Simulation summary

According to r2SCAN + T-matrix and Boltzmann transport, a Sr dopant on an In site in cubic indium(III) phosphide in F-43m, cubic (charge state -1, free-carrier scattering neglected, defect concentration 1 × 10²⁰ cm⁻³) (remark: this method missed its lab check on dopants that give free carriers; the defect's scattering is probably a little low) has a suppression of the phonon thermal conductivity at 300 K of 67 % and an increase in thermal resistivity at 300 K of 32 m K/kW.
According to transition-state theory on ωB97M-V//r2SCAN+rVV10, the reaction SiH4(g) + H* → SiH3* + H2(g) (exchange with a surface group; the molecule's Si atom gives one of its own H atoms to the leaving group, and takes the surface's) at a surface Sn atom next to Ge on Ge(001)-(2×1):H (2.56 nm² surface cell) (remark: not checked against measurements; a lower path may exist) has a log10 r (r in s⁻¹ per free site), from the gas phase at 1 Torr and 300 °C of -14.7, a log10 r (r in s⁻¹ per free site), from the gas phase at 1 Torr and 400 °C of -11.6, a log10 r (r in s⁻¹ per free site), from the gas phase at 1 Torr and 500 °C of -9.3, a common logarithm of the rate constant in s⁻¹ for the adsorbed reactant to cross the barrier at 300 °C of -7.7, a common logarithm of the rate constant in s⁻¹ for the adsorbed reactant to cross the barrier at 400 °C of -4.5 and a common logarithm of the rate constant in s⁻¹ for the adsorbed reactant to cross the barrier at 500 °C of -2.0.
According to DD-PBE0 on HSE06 geometries, a pair made of a single vacancy and a substitutional Si impurity in cubic diamond (carbon) (charge +1, spin 1/2, about C2h symmetry, nucleus: Si with 6 C at 1.98 to 2.00 Å, part of the defect, 1.98 Å from the atom with the most spin) has a Voronoi atomic spin population ρ of 0.018 electrons.
According to rev-vdW-DF2, the reaction Ru(acac)2(CO)2(g) + 6 AlH3(N(CH3)3)(g) → RuAl6(s) + 2 CH3CCC(CH3)O(g) + 6 N(CH3)3(g) + 2 CO(g) + 8 H2(g) + 2 H2O(g) (acac: acetylacetonate) (remark: this method missed its lab check, putting depositions too far uphill) has an electronic energy change of the reaction, ΔE of 3.92 eV, a free energy change of the reaction at 200 °C, 1 bar of each gas of -5.22 eV, a free energy change of the reaction at 300 °C, 1 bar of each gas of -7.01 eV and a free energy change of the reaction at 400 °C, 1 bar of each gas of -8.80 eV.
According to r2SCAN+rVV10, the reaction Al* + F* + Hdmae(g) → Al(dmae)* + HF(g) (dmae = 2-dimethylaminoethoxide) at a top Al atom (originally bonded to 3 F and 3 O) on fluorinated α-Al2O3 (0001) surface with an F coverage of 10.2 nm⁻² (restructured surface, 1.37 nm² supercell) (remark: not checked against measurements; the surface has many rebuilt forms, and lower ones may exist) has a reaction energy ΔE for taking up the ligand of -2.25 eV.
At the r2SCAN+rVV10//rev-vdW-DF2 level, *CH3C(CH3)NH → *CH3C(CH3)N + *H on NiAl(100) (Al-terminated) (remark: not checked against measurements) shows a reaction energy relative to isolated adsorbed species, without coadsorbate interactions of -0.09 eV.
According to r2SCAN meta-GGA, an extra W atom in amorphous SiOₓ with x = 1.5 (charge +2, Fermi level at mid-gap, mean over cells' lowest sites) (remark: not checked against measurements; the glass is a bond-switching model; the glass settled further in some cells) has a heat of solution relative to bulk W of 6.93 eV and an E_sol vs. isolated W atom of -1.00 eV.
According to r2SCAN meta-GGA, an O atom (bonded to 2 Ga and 1 Zn; 3.64 Å from the defect) at an O vacancy (charge 0; the missing O was bonded to 2 Ga and 1 Zn; nearest metals Ga at 1.5 Å, Ga at 1.6 Å, Zn at 2.3 Å, Zn at 3.3 Å and Ga at 3.6 Å) in amorphous Ga-Zn oxide (Ga:Zn = 1:1) (remark: such values missed their lab check; a learned potential made the glass) has a ¹⁷O quadrupolar coupling constant C_Q of -4.83 MHz and a ηQ of 0.57.
According to r2SCAN meta-GGA, an O atom (bonded to 3 Ga; 3.12 Å from the defect) at interstitial H (charge -1; as a hydroxyl; nearest metals Ga at 2.3 Å, Ga at 2.4 Å, Ga at 2.6 Å, Ga at 2.7 Å and Zn at 3.1 Å) in amorphous Ga-Zn mixed oxide with a molar Ga-to-Zn ratio of 5:1 (remark: such values missed their lab check; a learned potential made the glass; metals trap two of the electrons) has a ¹⁷O quadrupolar coupling constant C_Q of 5.41 MHz and a ηQ of 0.40.
At the r2SCAN on r2SCAN+rVV10 geometries level, a surface Ga atom (bonded to 5 O, and to O of the adsorbate; 1.6 Å below the adsorbate-free surface's top heavy atom) beside intact adsorbed HCOOH on bare (010) face of beta-Ga2O3 (adsorption density 0.73 nm⁻²) (remark: the surface is metastable, as it has a lower form; at best metastable, as a reacted form is lower; a bond of the surface opens) shows a ground-state QTAIM charge of Ga of 1.98 e and a final-state partial charge on Ga from Bader analysis, including the charge of the core hole of 2.37 e.
At the r2SCAN with HSE06 band edges level, a Pt dopant on a Ga site in 3C-gallium(III) phosphide (remark: spin-orbit coupling matters here, and is left out; less sure for a partly filled d or f shell) shows a transition level ε(1+/0) measured from the VBM of 0.56 eV, a donor ionization energy (1+/0) of 1.70 eV, an acceptor ionization energy (0/1-) of 0.91 eV, a transition level ε(0/1-) measured down from the CBM of 1.35 eV, a transition level ε(1-/2-) measured from the VBM of 1.61 eV and a transition level ε(1-/2-) measured down from the CBM of 0.65 eV.
According to PBEsol on HSE06 geometries, an Ag dopant on a Si site in β-silicon nitride (charge -2, spin 1/2, about Cs symmetry, nucleus: Si with 4 N at 1.66 to 1.75 Å, 3.13 Å from the atom with the most spin) has a Voronoi atomic spin population ρ of 0.005 electrons.
According to HSE06 on r2SCAN geometries, an In atom (neighbours O at 2.15, 2.15, 2.16, 2.27 and 2.32 Å; nearest metal Ga at 3.07 Å; 2.19 Å from the defect) with the most spin in its sphere at an O vacancy with one H 2.0 Å away (charge 0; as H on metal; the missing O was bonded to 2 In and 2 Zn; the metals nearest to the vacant site are In at 2.1 Å, In at 2.2 Å, Zn at 2.2 Å, Zn at 2.4 Å and Zn at 3.4 Å) in amorphous In-Ga-Zn oxide (In:Ga:Zn = 2:1:1) (remark: not checked against measurements; a learned potential made the glass; it may ionize in a larger cell; this method's Ga and In couplings were 30 to 70% too small in two measured radicals; the isotropic part lacks core polarization; this form is never the stable one in HSE06) has a ¹¹⁵In hyperfine tensor average (Axx + Ayy + Azz)/3 of 2350 MHz, a principal value of A(¹¹⁵In) with the smallest magnitude of 2301 MHz, a ¹¹⁵In hyperfine coupling tensor principal component (intermediate in magnitude) of 2303 MHz and a principal value of A(¹¹⁵In) with the largest magnitude of 2445 MHz.
At the r2SCAN+rVV10 level, the HfN/o-ZrO2/HfN stack in short circuit ((001)-oriented Pca2_1 film, N-terminated (111) electrodes) (8 cation planes thick, rock-salt HfN strained to fit the film, abrupt single-domain model, polarization counted from cubic fluorite, at the interface that the polarization points toward) (remark: not checked against measurements; an electrode reconstructed; the film reconstructed here) shows a number of contacts per unit area between film Zr and electrode Hf atoms of 30.0 per nm², a shortest contact distance between film Zr and electrode Hf atoms of 2.91 Å and an avg. contact length, film Zr to electrode Hf of 3.61 Å.
At the r2SCAN+rVV10 level, the etch step (*Ge)2(*GeF)GeF + H2O(g) → (*Ge)2GeF(OH) + *GeHF (H2O breaking the Ge-Ge dimer bond) on F-terminated Ge(100)-(2×1) (one F per dimer atom) (1.28 nm² surface cell) (remark: not checked against measurements) shows an E_ads of the reactant (negative if bound) of -0.76 eV and an energy of the product state with respect to the non-interacting reactants of -0.78 eV.
At the r2SCAN ΔSCF level, the O atom (of those within 4 Å) whose 1s level changes most at an O vacancy (charge +2) in amorphous phase of In-Ga-Zn-O with 2:1:2 cation stoichiometry (remark: not checked against measurements; a learned potential made the glass; without the cell's charged background, about 0.2 eV higher per unit of positive charge; some sites include a lasting rearrangement of the glass) shows an average O 1s BE shift for the 3 sites with 3 In and 1 Zn nearest neighbors (vs. the O mean in the defect-free film) of 0.52 eV and an O 1s XPS binding-energy shift from the element's average in the defect-free film (mean over the 4 sites with a bonding environment of 1 In, 1 Ga and 1 Zn) of 0.80 eV.